PtNi$_5$ (space group P$\bar{3}$m1)
functional: HSE06
DOS within ~0.2 eV of E$_F$: 0.292 states/eV per atom
spin polarization near the Fermi level: -23.46 %
largest atomic spin magnetic moment: 1.119 Bohr magnetons

Sn3Se4 (space group R-3m), sheet, 1 layer
functional: HSE06
remark: doubtful
DOS within ~0.2 eV of E$_F$: 0.359 states/eV per atom